CoCu7 (#11), (010) surface plane, 6.2 Å thick film by r2SCAN (remark: doubtful) → specific surface energy 1.85 J/m^2
Ge5Si9C2 (#6), neutral carbon-site vacancy (VC) (next to 4 Si), cell size N_atoms = 32 by HSE06 → theoretical electronic gap between occupied and empty levels 0.000 eV
InBi3Te4 (#139), (100) surface plane, 16.0 Å thick film by HSE03 (remark: doubtful: it includes the strain energy of another functional's geometry) → specific surface energy 0.17 J/m^2
SnPtS3Te (#156), phosphorus dopant on a sulfur site (PS) (site 2 of 3), 1 in every 12 substituted by r²SCAN+rVV10 → near-Fermi-level density of states (DOS, window half-width ≈ 0.4 eV) 0.293 states/eV per atom
Na6OTe2 (#164), (10-10) surface plane, 17.6 Å thick film by PBEsol → electron affinity χ 3.26 eV
In5Ga3As8 (#156), neutral arsenic on the gallium site (AsGa), cell size N_atoms = 32 by r2SCAN → average outward displacement of the defect's nearest neighbors 0.102 Å, largest host-atom relaxation distance 0.259 Å
MgCdS2 (R3m) by HSE06 → cell parameter a 4.085 Å, c 40.00 Å, ρ 3.461 g/cm^3, average nearest-neighbor distance 2.483 Å, closest atom–atom distance 2.447 Å
Mg3VO4 (P2/c), neutral Li interstitial, 32-atom cell by PBEsol (remark: doubtful) → cell spin magnetic moment 0.096 μ_B, max. atomic spin moment m_s 2.115 μ_B
Ir7Pt (#225), neutral iridium-site vacancy (VIr) (next to 10 Ir and 2 Pt), iridium-rich, 32 atoms/cell by PET-OMAD-S (machine-learned potential) → formation energy E_f 1.45 eV
Si5C3Sn2 (#8) by MACE-MPA-0 (machine-learned potential) → shear modulus (VRH average) 44.97 GPa, VRH-averaged elastic modulus E 118.5 GPa, maximum zone-centre vibrational frequency of the computational cell 660.5 cm^-1, Poisson's ratio (Hill) 0.318, estimated Vickers hardness (empirical correlation) 6.790 GPa, polycrystalline longitudinal sound velocity 6.318 km s⁻¹
ZrTi2GeO8 (#35), (100) surface plane, 9.7 Å thick film by rigid-ion Morse (force field) → specific surface energy 1.92 J/m^2
LaPt4Zn6 (#187), neutral zinc-site vacancy (VZn) (12-fold site), cell size N_atoms = 33 by PBEsol → near-Fermi-level density of states (DOS, window half-width ≈ 0.4 eV) 0.369 states/eV per atom
ScZn2Ga2 (#139), (100) surface plane, 3.9 Å thick film by HSE06 (remark: doubtful: it includes the strain energy of another functional's geometry) → specific surface energy 1.15 J/m^2
Li4Ba4BiSb3 (#107) by SevenNet-0 (machine-learned potential) → E_form -0.97 eV per atom
Nb5V (C2/m), (110) surface, 6.1 Å film by HSE06 → E_vac − E_F 3.45 eV
RuPS (#14) by rev-vdW-DF2 → theoretical bandgap energy 0.69 eV
Cs3SnPSe7 (#2), neutral selenium-site vacancy (VSe) (site 4 of 7), 24-atom supercell, referenced to the pure elements by SCAN+rVV10 (remark: doubtful: it includes the strain energy of another functional's geometry) → formation energy E_f 0.83 eV
V4Ni2P3 (#38), (010) surface plane, 10.5 Å thick film by HSE06 → near-Fermi-level density of states (DOS, window half-width ≈ 0.2 eV) 0.460 states/eV per atom
Fe13Ge3 (#221), lithium dopant on a germanium site (LiGe), 1 in every 6 substituted by PET-OMat-S (machine-learned potential) → ΔE_sub 1.28 eV
Sr3Zn8Ga3 (#2), neutral zinc-site vacancy (VZn) (8-fold site), cell size N_atoms = 28 by r2SCAN → near-Fermi-level density of states (DOS, window half-width ≈ 0.4 eV) 0.406 states/eV per atom
Au2Cu (#139), gallium dopant on a gold site (GaAu), 1 in every 18 substituted by r²SCAN+SOC → near-Fermi-level density of states (DOS, window half-width ≈ 0.4 eV) 0.299 states/eV per atom
Sr2CdO3 (P-3m1), (10-10) surface, 12.3 Å film by HSE06 → electron affinity χ 2.04 eV
FeCo2Ni4 (#160), lithium dopant on a nickel site (LiNi) (next to 3 Co and 9 Ni), Li doping level: 25% by PBEsol+DMFT → long-time d-shell moment in the paramagnet (maximum over sites) 1.990 μ_B, largest unscreened (instantaneous) d-shell local moment 2.460 μ_B
Cu3SbSe4 (#121), phosphorus dopant on an antimony site (PSb), 1 in every 4 substituted by r2SCAN → ΔE_sub 0.45 eV